{"formula": "wurtzite aluminum nitride", "sg": "P6_3mc, #186", "case": "substitutional Ti impurity at the Al site, charge 0, 1 unpaired e⁻, defect conc. 1E20/cm³", "xc": "r2SCAN + T-matrix and Boltzmann transport", "remark": "this method missed its lab check; leaves out scattering by the defect's spin or reorientation", "mean phonon-defect scattering rate (2 THz) [ns⁻¹]": 0.84, "mean phonon-defect scattering rate (3 THz) [ns⁻¹]": 7.9, "mean phonon-defect scattering rate (4 THz) [ns⁻¹]": 120, "mean phonon-defect scattering rate (6 THz) [ns⁻¹]": 110, "mean phonon-defect scattering rate (8 THz) [ns⁻¹]": 78, "mean phonon-defect scattering rate (12 THz) [ns⁻¹]": 63}
{"formula": "4H-SiC", "sg": "P63mc", "case": "Cd on Si's site, 4H polytype, hexagonal (h) Si site, charge -2, no free-carrier scattering, 1e20 defects/cm³", "xc": "PBEsol (partly with r2SCAN force constants) + T-matrix and Boltzmann transport", "remark": "the same calculation in r2SCAN missed its lab check on dopants that give free carriers; the defect's scattering is probably a little low; from a small supercell, whose images affect the defect strongly", "mean phonon-defect scattering rate (2 THz) [ns⁻¹]": 1.6, "mean phonon-defect scattering rate (3 THz) [ns⁻¹]": 30, "mean phonon-defect scattering rate (4 THz) [ns⁻¹]": 690, "mean phonon-defect scattering rate (6 THz) [ns⁻¹]": 64, "mean phonon-defect scattering rate (8 THz) [ns⁻¹]": 81, "mean phonon-defect scattering rate (12 THz) [ns⁻¹]": 91}
{"formula": "α-alumina", "case": "substitutional Ir impurity at the Al site, neutral charge state, defect density 1×10²⁰ cm⁻³", "xc": "PBEsol (partly with r2SCAN force constants) + T-matrix and Boltzmann transport", "remark": "the same calculation in r2SCAN missed its lab check", "mean phonon-defect scattering rate (2 THz) [ns⁻¹]": 4.7, "mean phonon-defect scattering rate (3 THz) [ns⁻¹]": 42, "mean phonon-defect scattering rate (4 THz) [ns⁻¹]": 270, "mean phonon-defect scattering rate (6 THz) [ns⁻¹]": 180, "mean phonon-defect scattering rate (8 THz) [ns⁻¹]": 110, "mean phonon-defect scattering rate (12 THz) [ns⁻¹]": 100}
{"formula": "zincblende gallium arsenide", "case": "substitutional vanadium impurity at the Ga site, charge q = 0, 2S = 2, n_def = 1×10²⁰ cm⁻³", "xc": "PBEsol (partly with r2SCAN force constants) + T-matrix and Boltzmann transport", "remark": "the same calculation in r2SCAN missed its lab check; leaves out scattering by the defect's spin or reorientation; from a small supercell, whose images affect the defect strongly", "mean phonon-defect scattering rate (0.5 THz) [ns⁻¹]": 0.035, "mean phonon-defect scattering rate (1 THz) [ns⁻¹]": 0.79, "mean phonon-defect scattering rate (1.5 THz) [ns⁻¹]": 7.5, "mean phonon-defect scattering rate (2 THz) [ns⁻¹]": 31, "mean phonon-defect scattering rate (3 THz) [ns⁻¹]": 24, "mean phonon-defect scattering rate (4 THz) [ns⁻¹]": 2.6}
{"formula": "beta-gallium oxide", "sg": "C2/m, #12", "case": "substitutional Ni impurity at the Ga site, octahedral Ga site, charge -1, 2 unpaired electrons, no free-carrier scattering, 1e20 defects/cm³", "xc": "PBEsol (partly with r2SCAN force constants) + T-matrix and Boltzmann transport", "remark": "the same calculation in r2SCAN missed its lab check on dopants that give free carriers; the defect's scattering is probably a little low; leaves out scattering by the defect's spin or reorientation; the longest shear waves are probably too slow", "mean phonon-defect scattering rate (1 THz) [ns⁻¹]": 0.065}
{"formula": "diamond cubic silicon", "sg": "Fd-3m, #227", "case": "Nb substitutional, defect charge +1, Nb in a relaxed off-site position, scattering by free carriers excluded, 1e20 defects per cm³", "xc": "r2SCAN + T-matrix and Boltzmann transport", "remark": "this method missed its lab check on dopants that give free carriers", "mean phonon-defect scattering rate (1 THz) [ns⁻¹]": 0.35, "mean phonon-defect scattering rate (1.5 THz) [ns⁻¹]": 2.2, "mean phonon-defect scattering rate (2 THz) [ns⁻¹]": 10, "mean phonon-defect scattering rate (3 THz) [ns⁻¹]": 290, "mean phonon-defect scattering rate (4 THz) [ns⁻¹]": 190, "mean phonon-defect scattering rate (6 THz) [ns⁻¹]": 150}
{"formula": "ZnInGaO4", "sg": "R3m", "case": "Nb on In's site, ordered model, charge +2, no free-carrier scattering, 1e20 defects/cm³", "xc": "HSE06 (partly with r2SCAN force constants) + T-matrix and Boltzmann transport", "remark": "the same calculation in r2SCAN missed its lab check on dopants that give free carriers; the defect's scattering is probably a little low; the change in the bonds probably reaches beyond the atoms calculated; the real, disordered material conducts heat much less well", "mean phonon-defect scattering rate (0.5 THz) [ns⁻¹]": 0.024, "mean phonon-defect scattering rate (1 THz) [ns⁻¹]": 0.32, "mean phonon-defect scattering rate (1.5 THz) [ns⁻¹]": 2.3, "mean phonon-defect scattering rate (2 THz) [ns⁻¹]": 62, "mean phonon-defect scattering rate (3 THz) [ns⁻¹]": 69, "mean phonon-defect scattering rate (4 THz) [ns⁻¹]": 83}
{"formula": "zincblende indium phosphide", "case": "substitutional Re impurity at the In site, neutral charge state, defect density 1×10²⁰ cm⁻³", "xc": "PBEsol (partly with r2SCAN force constants) + T-matrix and Boltzmann transport", "remark": "the same calculation in r2SCAN missed its lab check; from a small supercell, whose images affect the defect strongly", "mean phonon-defect scattering rate (0.5 THz) [ns⁻¹]": 0.023, "mean phonon-defect scattering rate (1 THz) [ns⁻¹]": 0.59, "mean phonon-defect scattering rate (1.5 THz) [ns⁻¹]": 19, "mean phonon-defect scattering rate (2 THz) [ns⁻¹]": 49, "mean phonon-defect scattering rate (3 THz) [ns⁻¹]": 4.6}
{"formula": "wurtzite gallium nitride", "sg": "P6_3mc, #186", "case": "substitutional Ba impurity at the Ga site, 1×10²⁰ cm⁻³ of defects in the -1 charge state, neglecting phonon-carrier scattering", "xc": "r2SCAN + T-matrix and Boltzmann transport", "remark": "this method missed its lab check on dopants that give free carriers; the defect's scattering is probably a little low", "mean phonon-defect scattering rate (1 THz) [ns⁻¹]": 0.50, "mean phonon-defect scattering rate (1.5 THz) [ns⁻¹]": 4.9, "mean phonon-defect scattering rate (2 THz) [ns⁻¹]": 93, "mean phonon-defect scattering rate (3 THz) [ns⁻¹]": 86, "mean phonon-defect scattering rate (4 THz) [ns⁻¹]": 74, "mean phonon-defect scattering rate (6 THz) [ns⁻¹]": 63}
{"formula": "diamond (carbon)", "case": "interstitial Si atom, charge q = 0, 2S = 2, n_def = 1×10²⁰ cm⁻³", "xc": "r2SCAN + T-matrix and Boltzmann transport", "remark": "this method missed its lab check; leaves out scattering by the defect's spin or reorientation", "mean phonon-defect scattering rate (4 THz) [ns⁻¹]": 1.3, "mean phonon-defect scattering rate (6 THz) [ns⁻¹]": 10, "mean phonon-defect scattering rate (8 THz) [ns⁻¹]": 97, "mean phonon-defect scattering rate (12 THz) [ns⁻¹]": 260, "mean phonon-defect scattering rate (16 THz) [ns⁻¹]": 230, "mean phonon-defect scattering rate (24 THz) [ns⁻¹]": 140}